{"compound": "Ti4RhAl3", "space_group": "P1", "method": "HSE", "computed VBM–CBM gap [eV]": 0.00}
{"compound": "BaGe3Pd", "system": "(100)-cut slab, t ≈ 9 Å, outermost Pd atoms replaced with Rh", "method": "r²SCAN", "computed VBM–CBM gap [eV]": 0.00}
{"compound": "C2GeSn", "space_group": "Amm2", "method": "HSE", "computed VBM–CBM gap [eV]": 0.68}
{"compound": "C3Ta2Zr", "space_group": "I4/mmm", "system": "(001) surface, 13.5 Å thick film", "method": "r2SCAN+rVV10", "computed VBM–CBM gap [eV]": 0.00}
{"compound": "Gd2S3-type scandium oxide", "space_group": "Pnma", "system": "(100) surface, 5.6 Å thick film", "method": "HISS", "computed VBM–CBM gap [eV]": 5.97, "lab value": "bulk Sc2O3 (Ia-3): band gap 5.7 eV"}
{"compound": "PdScSi", "system": "(11-20)-cut slab, slab thickness of about 11 Å, indexed in the ordered cell, Pd atoms nearest the surface replaced with Ag", "method": "HSE", "computed VBM–CBM gap [eV]": 0.00}
{"compound": "CoCu4", "system": "(0001)-cut slab, ~10 Å slab cut parallel to {111} of the cubic parent structure, with Ag occupying the outermost Cu sites", "method": "GGA-PBEsol", "computed VBM–CBM gap [eV]": 0.00}
{"compound": "Nb4VC5", "space_group": "C2/m", "system": "(110) surface, 8.8 Å film", "method": "GGA-PBEsol", "computed VBM–CBM gap [eV]": 0.00}
{"compound": "Al3Ga2O8", "space_group": "C2/m", "method": "GGA-PBEsol", "computed VBM–CBM gap [eV]": 0.00}
{"compound": "MgPb3S3Se", "space_group": "Cm", "system": "(010) surface, 8.2 Å thick film", "method": "TASK", "computed VBM–CBM gap [eV]": 2.65}
{"compound": "AlGa4Sb3Se3", "space_group": "Pmm2", "method": "MS2", "computed VBM–CBM gap [eV]": 0.64}
{"compound": "AuCa3Ge2Sn3", "space_group": "P-62m", "system": "(10-10) surface, 19.6 Å thick film", "method": "rev-vdW-DF2", "computed VBM–CBM gap [eV]": 0.00}
{"compound": "zirconium disulfide", "space_group": "P21/m", "method": "HSE", "computed VBM–CBM gap [eV]": 1.82, "lab value": "ZrS2 (P-3m1): band gap 1.68 eV (n-type)"}
{"compound": "Re2SSe2Te", "space_group": "P-1", "method": "HISS", "computed VBM–CBM gap [eV]": 1.57}
{"compound": "Co2NiSi3", "space_group": "P-3m1", "system": "(10-10) surface, 13.5 Å thick film", "method": "HSE", "computed VBM–CBM gap [eV]": 0.00}
{"compound": "Ag3Al4", "space_group": "R-3m", "system": "(10-11) surface, 7.6 Å thick film", "method": "GGA-PBEsol", "computed VBM–CBM gap [eV]": 0.00}